Computed values

According to transition-state theory on optB88-vdW//r²SCAN+rVV10, MoO2Cl2 adsorbed on a full inhibitor layer of butylphosphonic acid (bound by BuPO3H2 → PC4H10O3* + ½ H2; 5.6 per nm²) on TiN(100) (clean surface) (1.78 nm² cell) (remark: not checked against measurements; with estimated vibrations) has a base-10 logarithm of the rate constant for desorption of the intact molecule in s⁻¹ at 250 °C of 12.3.
At the PBE0-D3(BJ)//ωB97X-D3(BJ) level, the gas-phase dissociative electron attachment e⁻ + SiCl2(NEtMe) → SiCl(NEtMe)⁻ + Cl (remark: not checked against measurements) shows a reaction threshold energy from thermochemistry at 0 K of 2.51 eV.
According to r²SCAN, an O atom (bonded to 3 In and 1 Zn; 2.57 Å from the defect) at an O vacancy holding one H (charge -1; as H on metal; the missing O was bonded to 4 In; nearest metals Ga at 1.7 Å, In at 1.7 Å, In at 1.8 Å, In at 3.2 Å and Zn at 3.6 Å) in amorphous 4:1:1 indium-gallium-zinc oxide (remark: such values missed their lab check; a learned potential made the glass; it may ionize in a larger cell; metals trap two of the electrons, and in HSE06 such forms are almost never as stable as charge +1) has a C_Q (e²qQ/h) of ¹⁷O of 1.44 MHz and a quadrupolar asymmetry of 0.60.
At the RPBE//rev-vdW-DF2 level, AlBr₂Cl(ads) → AlBrCl(ads) + Br(ads) on Al-terminated Al₃Ti(110) (remark: this method puts whole depositions too far uphill) shows a reaction energy for separately adsorbed reactants and products of 0.02 eV.
According to r²SCAN, a Zn atom (bonded to 5 O at 1.94 to 2.18 Å) in low-density amorphous InGaZnO₄ (4.75 g/cm³) (defect-free, quenched sample 3) (remark: such values missed their lab check; a learned potential made the glass; the sign means little, as η is near 1) has a ⁶⁷Zn quadrupolar coupling constant C_Q of 8.9 MHz and a quadrupolar asymmetry of 0.96.
At the detailed balance with unit sticking on RPBE//rev-vdW-DF2 level, AlH₃(N(CH₃)₃) on the Al-terminated RuAl(100) surface (remark: the same calculation in rev-vdW-DF2 missed its lab check on binding energies) shows a log10 of the desorption rate constant in s⁻¹ at 200 °C of 5.5, a log10 of the desorption rate constant in s⁻¹ at 300 °C of 7.7 and a log10 of the desorption rate constant in s⁻¹ at 400 °C of 9.2.
According to optB88-vdW//r²SCAN+rVV10, the reaction N-H* + HfCp(NMe2)3 → N-Hf(C5H5)(NMe2)2* + HNMe2 (HfCp(NMe2)3 = (cyclopentadienyl)tris(dimethylamido)hafnium) at a full inhibitor layer of trichloro(propyl)silane (bound by Si(nPr)Cl3 + H* → SiC3H7Cl2* + HCl; 2.6 per nm²) on a-Si₃N₄ with an areal density of 4.3 per nm² for NH₂ and 4.3 per nm² for NH (1.16 nm² cell) (remark: not checked against measurements; from a constrained structure, not a true saddle; its edge-sharing tetrahedra may be unusually reactive; one patch of a glass that a learned potential made; the slab has a lower form) has a transition-state energy referenced to the reactants at infinite separation of 2.50 eV, an activation energy from the adsorbed state of 3.58 eV and a shift of the transition-state energy by the inhibitor, inhibited less uninhibited surface, each at its best site of 3.11 eV.
At the PBE0-D3(BJ)//ωB97X-D3(BJ) level, the gas-phase reaction e + POF → PF + O⁺ + 2e (remark: not checked against measurements) shows a reaction threshold energy from thermochemistry at 0 K of 20.60 eV.